Simulation summary

When tetragonal intermetallic BaAl₂Sn₂ [P4/nmm, No. 129] is calculated with DFT (r2SCAN), the a is 5.112 Å and the c-axis lattice parameter is 10.56 Å.
When cubic intermetallic V₂MoMn [Fm3̄m, No. 225] is calculated with optB86b-vdW, the density of states within about 0.2 eV of the Fermi energy is 0.622 states/eV per atom and the ⟨vF⟩ is 4.856 10⁵ m/s.
We ran DFT (LDA) on a neutral interstitial F atom (Fᵢ) in trigonal thallium iridium chromium oxide (TlIrCrO₆) [P312, No. 149] (27-site supercell) and found that its density of states within about 0.4 eV of the Fermi energy is 0.623 states/eV per atom, its spin polarisation near the Fermi level is 15.73 %, its total spin moment per cell is 2.062 μ_B and its highest spin magnetic moment among all atomic sites is 0.944 μ_B.
We ran DFT (r2SCAN) on A15 Mo3Al [Pm-3n] and found that its a is 4.946 Å. Experimentally, Mo3Al (Pm-3n) has a = 4.95 Å (A15).
We ran DFT (PBEsol) on orthorhombic intermetallic Ru₂Co₂NiRh [Pmm2, No. 25] and found that its density of states within about 0.4 eV of the Fermi energy is 1.331 states/eV per atom, its spin polarisation near the Fermi level is -19.33 %, its highest spin magnetic moment among all atomic sites is 1.540 μ_B and its enthalpy of mixing ΔH_mix from the Pmm2 end members RuCoNi and RuCoRh is 8.539 meV/atom.
We ran DFT (r2SCAN) on hexagonal intermetallic LaIr [P6₃/mmc, No. 194] and found that its density of states within about 0.4 eV of the Fermi energy is 0.418 states/eV per atom.
We ran PET-OMat-S (machine-learned potential) on orthorhombic intermetallic Ti₃MoCo₂ [Cmmm, No. 65] and found that its formation energy from the elements is -0.31 eV atom⁻¹.
We ran PET-OMat-S (machine-learned potential) on the (010) facet of orthorhombic Ga₅P₃Sb₂ [Imm2, No. 44] (10.1 Å thick film) and found that its surface formation energy is 0.44 J m⁻².
When Y4AlCl5 [C2/m] is calculated with PET-MAD-S 1.6 (machine-learned potential), the formation energy from the elements is -1.85 eV atom⁻¹.
We ran DFT (PBEsol) on a substitutional Fe impurity at the Zr site (Fe_Zr) in rock-salt zirconium(III) nitride (1 out of 16) and found that its substitutional energy is 4.18 eV.
When orthorhombic intermetallic Ta₃NbNi₁₂ [Immm, No. 71] is calculated with DFT (r2SCAN), the density of states within about 0.4 eV of the Fermi energy is 0.434 states/eV per atom and the enthalpy of mixing ΔH_mix from the I4/mmm end members TaNi₃ and NbNi₃ is 0.131 meV/atom.
We ran PET-OMAD-S (machine-learned potential) on orthorhombic silver palladium indium antimonide (Ag₄Pd₂InSb) [Immm, No. 71] and found that its formation energy from the elements is -0.12 eV atom⁻¹.